Calculated properties

* fifth transition state in the aqueous cleavage of the Si-N bond of Si(NH2)3-N(CH3)SiH3 (a cluster model of SiCN) by water, 3 further explicit waters, in pure water, associative path; at this point: Si-N breaks: B3LYP-D4/C-PCM Si–N(leaving group) distance 2.582 angstrom, magnitude of the imaginary frequency ν‡ 95 cm⁻¹
* transition state of the gas-phase reaction Si(CH3)3(NHSi(CH3)3) + Si(NH2)(OSiH3)3 → Si(CH3)3(NH2) + Si(CH3)3(NHSi(OSiH3)3), singlet path; second reactant: a molecular model of an amino group on oxide; surface modeled: silicon oxynitride: ωB97X-D3(BJ) Si-N distance (shorter breaking bond) 1.90 Å, Si-N Mayer bond order (shorter breaking bond) 0.90, Si-N distance (longer breaking bond) 2.03 Å, Si-N Mayer bond order (longer breaking bond) 0.60, transition-state Si-N separation for the shorter forming bond 1.83 angstrom, transition-state Mayer bond order of the shorter forming Si-N bond 0.83
* transition state of the gas-phase ligand exchange Ti(N(CH3)2)4 + SiH2Cl2 → TiH(N(CH3)2)3 + SiHCl2N(CH3)2, singlet channel, step 1 out of 2: ωB97X-D3(BJ) Si-N internuclear distance for the bond formed in going from reactants to products 1.87 angstrom, silicon-nitrogen bond order from Mayer analysis for the bond that the reaction forms 0.74
* aqueous-phase TS2 for Si-N bond dissociation of the silicon nitride cluster Si(NH2)3-N(SiH3)2 by HF2⁻ accompanied by NH4⁺, 3 further explicit waters, etchant at 1 mol/L, its parts already together, associative path; at this point: H transfer: B3LYP-D4/C-PCM Si–N(leaving group) distance 1.762 angstrom, magnitude of the imaginary frequency ν‡ 1075 cm⁻¹
* first transition state in the aqueous cleavage of the Si-N bond of Si(OSiH3)3-NHSiH3 (a cluster model of silicon oxynitride) by water (helped by NH3), 3 further explicit waters, etchant at 1 mol/L, associative path; at this point: Si-O forms: B3LYP-D4/C-PCM Si–N(leaving group) distance 1.709 angstrom, magnitude of the imaginary frequency ν‡ 96 cm⁻¹, internuclear distance of the nascent Si–O bond 2.264 angstrom, angle θ between the incipient bond and the bond to the leaving group (LG) 82 °
* transition state 3 for aqueous-phase rupture of the Si–N bond by H₂O with H3PO4 assistance in a SiF3-NHSi(NH2)3 cluster representing silicon nitride, 3 further explicit waters, etchant at 1 mol/L, associative path; at this point: H transfer: B3LYP-D4/C-PCM Si–N(leaving group) distance 1.807 angstrom, magnitude of the imaginary frequency ν‡ 748 cm⁻¹
* the first transition state in the aqueous cleavage of the Si-N bond of Si(OSiH3)3-NHSiH3 (a cluster model of silicon oxynitride) by OH⁻ with N(CH3)4⁺, 3 further explicit waters, etchant at 1 mol/L, its parts already together, associative path; at this point: Si-O forms: B3LYP-D4/C-PCM Si–N(leaving group) distance 1.703 angstrom, magnitude of the imaginary frequency ν‡ 113 cm⁻¹, internuclear distance of the nascent Si–O bond 2.516 angstrom, angle θ between the incipient bond and the bond to the leaving group (LG) 77 °
* the first transition state in the aqueous cleavage of the Si-N bond of Si(NH2)3-NH2 (a cluster model of silicon nitride) by F⁻, 6 further explicit waters, etchant at 1 mol/L, associative path; at this point: Si-F forms: B3LYP-D4/C-PCM Si–N(leaving group) distance 1.778 angstrom, magnitude of the imaginary frequency ν‡ 152 cm⁻¹, internuclear distance of the nascent Si–F bond 2.282 angstrom, angle θ between the incipient bond and the bond to the leaving group (LG) 175 °